First-principles data

We ran PBE+U on SrMn4O9 (Pmmn, no. 59) and found that its total magnetic moment per atom is 0.9 μ_B/atom.
When Ti2NTe (Pmm2, no. 25) (at the lattice parameters of Hf2NTe) is calculated with PBE, the total magnetic moment per atom is 0.2 μ_B/atom.